TaAu3 (Pm-3m) by DFT (LDA) → density of states within about 0.2 eV of the Fermi level 1.743 states/eV per atom, mean Fermi velocity 2.093 10⁵ m/s
tetragonal ZrIn3 (I4/mmm, No. 139) by DFT-PBEsol → density of states within about 0.2 eV of the Fermi level 0.356 states/eV per atom, mean Fermi velocity 6.293 10⁵ m/s, shear modulus (Hill average) 55.13 GPa, Young's modulus (Hill average) 136.8 GPa, elastic constant C11 145.9 GPa, elastic constant C12 80.58 GPa